Computed values

When PbTiO$_{3}$/CaHfO$_{3}$ (substrate: SrZr$_{0.25}$Ti$_{0.75}$O$_{3}$(001)) is calculated with a dielectric-dependent hybrid + spin-orbit coupling (remark: this method failed a lab check: barrier for electrons), the electron barrier from the first layer into the second is 2.86 eV.

We ran r2SCAN+rVV10 on a NaCl(110)/CaTiO$_{3}$(001) junction, fit 2 and found that its work of separation is 0.859 J/m², its shortest distance across is 2.17 Å and its interface dipole is -1.10 eV.

When CrB (Cmcm) is calculated with DFT (r2SCAN), the formation energy is -0.4 eV/atom. When it is measured, the formation enthalpy is -75.4 kJ/mol (orthorhombic).

When Ni(001) in contact with VC(001) (rock salt type) is calculated with r2SCAN+rVV10, the work of separation is 3.59 J/m², the work of adhesion (at most twice the metal's surface energy) is 3.59 J/m², the contact angle is 76.6 degrees and the spacing is 1.05 Å.

When Mg2Ir2B (Immm) is calculated with DFT (r2SCAN), the net magnetic moment is 0.0 μB/atom.

We ran r2SCAN+rVV10 on a Sn(110)/NaI(100) junction and found that its shortest distance across is 3.65 Å and its interface dipole is 0.226 eV.

When a HoRh(100)/CaO(100) junction, fit 2 is calculated with r2SCAN+rVV10 (remark: this method failed a lab check: work of separation), the work of separation is 1.59 J/m².

When a SrCl$_{2}$(111)/GeSb$_{2}$Te$_{4}$(0001) junction, fit 2 is calculated with r2SCAN+rVV10, the work of separation is 0.170 J/m², the shortest distance across is 3.56 Å and the interface dipole is 0.103 eV.